compound; space group; theory; E_f [eV/atom]
monoclinic In4As3Sb; Pc; GGA-PBEsol; -0.15